DFT results

| formula | case | functional | remark | adsorption energy for molecular (undissociated) adsorption, negative if favourable [eV] |
|---|---|---|---|---|
| amorphous Si$_{3}$N$_{4}$ with surface densities of 4.3 NH$_{2}$ and 4.3 NH per nm² | triisobutylaluminium adsorbed, surface cell area 2.33 nm² | HSE06-D3(BJ)//r²SCAN+rVV10 | not checked against measurements; one patch of a glass that a learned potential made; the slab has a lower form | -2.15 |